First-principles data

Ru (#194), randomly distributed Zr_Ru substitutional defects, 12.0 defects per 100 lattice sites by r2SCAN on PBEsol geometries → electronic density of states at the Fermi energy, N(EF) 0.81 states/(eV atom)
Mo (#229), randomly distributed Pt_Mo substitutional defects, 3.0 defects per 100 lattice sites by LDA on PBEsol geometries → electronic density of states at the Fermi energy, N(EF) 0.66 states/(eV atom)
TiSi2 (#63), suspended (110)-oriented film, 1.14 nm in thickness,, 20-layer slab, Si-terminated on both sides, outermost Si–Si interlayer spacing 0.40 Å before relaxation by RPBE on rescaled r2SCAN geometries → electronic density of states at the Fermi energy, N(EF) 0.492 states/(eV atom)